Calculated properties

compound & symmetry & method & result \\
\hline
SnNaS2 & I-42m, no. 121 & r2SCAN & theoretical density 3.74 g/cm3; E_hull (compound itself excluded from the hull) 108 meV per atom; atomisation energy per atom 3.35 eV/atom \\
CoNi4O5 & I4/m, no. 87 & r2SCAN+U & theoretical density 6.71 g/cm3; E_hull (compound itself excluded from the hull) 3 meV per atom \\